Simulation summary

r²SCAN-D4//ωB97X-D3(BJ) run on gas-phase dissociation AlMe2(OSiH3) → AlMe(OSiH3) + CH3 (remark: not checked against measurements) finished: bond cleavage energy at 0 K = 3.25 eV
PBE0-D3(BJ)//ωB97X-D3(BJ) run on the gas-phase dissociation SnMe(SiH3) → SnMe + SiH3 (remark: not checked against measurements) finished: bond cleavage energy at 0 K = 2.17 eV
ωB97M-V//ωB97X-D3(BJ) run on gas-phase dissociation HfI(NMe2)2 → Hf(NMe2)2 + I (remark: not checked against measurements) finished: bond cleavage energy at 0 K = 3.59 eV
PBE0-D3(BJ)//ωB97X-D3(BJ) run on the gas-phase dissociation Nb(NH2)5 → Nb(NH2)4 + NH2 (remark: not checked against measurements) finished: bond cleavage energy at 0 K = 2.65 eV
r²SCAN-D4//ωB97X-D3(BJ) run on cleavage of the WH–H bond in gas-phase WH2 (remark: not checked against measurements) finished: bond cleavage energy at 0 K = 2.84 eV
r²SCAN-D4//ωB97X-D3(BJ) run on cleavage of the Ta(NH2)–F bond in gas-phase TaF(NH2) (remark: not checked against measurements; a ground state's spin is unsure) finished: bond cleavage energy at 0 K = 6.65 eV
CCSD(T)//ωB97X-D3(BJ) run on gas-phase dissociation SeH(OiPr) → SeH + OiPr (remark: not checked against measurements) finished: bond cleavage energy at 0 K = 2.27 eV
r²SCAN-D4//ωB97X-D3(BJ) run on gas-phase dissociation Rh(EtCp)(CO)2 → Rh(EtCp)(CO) + CO (remark: not checked against measurements; a ground state's spin is unsure) finished: bond cleavage energy at 0 K = 2.56 eV
B2GP-PLYP-D3(BJ)//ωB97X-D3(BJ) run on gas-phase dissociation IrCp(CO)(N2) → Ir(CO)(N2) + Cp (remark: not checked against measurements) finished: bond cleavage energy at 0 K = 3.71 eV
r²SCAN-D4//ωB97X-D3(BJ) run on gas-phase dissociation SiH2(SMe) → SiH2 + SMe (remark: not checked against measurements) finished: bond cleavage energy at 0 K = 3.01 eV
CCSD(T)//ωB97X-D3(BJ) run on gas-phase dissociation GeMe3(vinyl) → GeMe2(vinyl) + CH3 (remark: not checked against measurements) finished: bond cleavage energy at 0 K = 3.42 eV
B2GP-PLYP-D3(BJ)//ωB97X-D3(BJ) run on reaction W(CO)4(N2)(g) → W(CO)3(N2)(g) + CO(g) (remark: not checked against measurements) finished: bond cleavage energy at 0 K = 1.97 eV
r²SCAN-D4//ωB97X-D3(BJ) run on the gas-phase dissociation Ag(CO) → Ag + CO (remark: not checked against measurements) finished: bond cleavage energy at 0 K = 0.19 eV
PBE0-D3(BJ)//ωB97X-D3(BJ) run on gas-phase dissociation Rh(C5Me5)(CO)2 → Rh(C5Me5)(CO) + CO (remark: not checked against measurements; a ground state's spin is unsure) finished: bond cleavage energy at 0 K = 2.42 eV
PBE0-D3(BJ)//ωB97X-D3(BJ) run on cleavage of the TeBr3–Br bond in gas-phase TeBr4 (remark: not checked against measurements) finished: bond cleavage energy at 0 K = 1.85 eV
ωB97M-V//ωB97X-D3(BJ) run on gas-phase dissociation RhMe(CO)2 → RhMe(CO) + CO (remark: not checked against measurements) finished: bond cleavage energy at 0 K = 1.39 eV
PBE0-D3(BJ)//ωB97X-D3(BJ) run on gas-phase dissociation Zr(CH2SiMe3)Cl3 → Zr(CH2SiMe3)Cl2 + Cl (remark: not checked against measurements) finished: bond cleavage energy at 0 K = 5.08 eV
PBE0-D3(BJ)//ωB97X-D3(BJ) run on the gas-phase dissociation SiF(SH) → SiF + SH (remark: not checked against measurements) finished: bond cleavage energy at 0 K = 3.72 eV
B2GP-PLYP-D3(BJ)//ωB97X-D3(BJ) run on the gas-phase dissociation ZrCl3(NEtMe) → ZrCl3 + NEtMe (remark: not checked against measurements) finished: bond cleavage energy at 0 K = 4.03 eV
PBE0-D3(BJ)//ωB97X-D3(BJ) run on the gas-phase dissociation SnCl3(OAc) → SnCl3 + OAc (remark: not checked against measurements) finished: bond cleavage energy at 0 K = 3.37 eV
ωB97M-V//ωB97X-D3(BJ) run on cleavage of the AlCl2(AsH3)–Cl bond in gas-phase AlCl3(AsH3) (remark: not checked against measurements) finished: bond cleavage energy at 0 K = 5.26 eV
PBE0-D3(BJ)//ωB97X-D3(BJ) run on cleavage of the SiHI2–H bond in gas-phase SiH2I2 (remark: not checked against measurements) finished: bond cleavage energy at 0 K = 3.47 eV
PBE0-D3(BJ)//ωB97X-D3(BJ) run on the gas-phase dissociation Ni(O2CH) → Ni + O2CH (remark: not checked against measurements) finished: bond cleavage energy at 0 K = 3.86 eV
r²SCAN-D4//ωB97X-D3(BJ) run on cleavage of the AsF–O bond in gas-phase AsOF (remark: not checked against measurements) finished: bond cleavage energy at 0 K = 5.53 eV
PBE0-D3(BJ)//ωB97X-D3(BJ) run on the gas-phase dissociation c-Si5H10 → H9Si5 (SMILES [SiH]1[SiH2][SiH2][SiH2][SiH2]1) + H, parent molecule: cyclopentasilane (remark: not checked against measurements) finished: bond cleavage energy at 0 K = 3.45 eV
PBE0-D3(BJ)//ωB97X-D3(BJ) run on cleavage of the CoF(OH)–F bond in gas-phase CoF2(OH) (remark: not checked against measurements) finished: bond cleavage energy at 0 K = 3.22 eV
CCSD(T)//ωB97X-D3(BJ) run on cleavage of the C2F4–F bond in gas-phase C2F5, parent molecule: pentafluoroethyl radical (remark: not checked against measurements) finished: bond cleavage energy at 0 K = 3.10 eV
r²SCAN-D4//ωB97X-D3(BJ) run on gas-phase dissociation GeMeF3 → GeF3 + CH3 (remark: not checked against measurements) finished: bond cleavage energy at 0 K = 3.39 eV
r²SCAN-D4//ωB97X-D3(BJ) run on cleavage of the CoOCl–Cl bond in gas-phase CoOCl2 (remark: not checked against measurements; the double hybrid and the other functionals disagree) finished: bond cleavage energy at 0 K = 2.43 eV
PBE0-D3(BJ)//ωB97X-D3(BJ) run on gas-phase dissociation ZrMeCl2 → ZrCl2 + CH3 (remark: not checked against measurements) finished: bond cleavage energy at 0 K = 3.08 eV
r²SCAN-D4//ωB97X-D3(BJ) run on gas-phase dissociation Rh(Me-amd)(CO) → Rh(CO) + Me-amd, Me-amd: N,N'-dimethylacetamidinato (remark: not checked against measurements) finished: bond cleavage energy at 0 K = 3.25 eV
PBE0-D3(BJ)//ωB97X-D3(BJ) run on gas-phase dissociation Ru(Me-amd)(CO) → Ru(CO) + Me-amd, Me-amd: N,N'-dimethylacetamidinato (remark: not checked against measurements) finished: bond cleavage energy at 0 K = 3.36 eV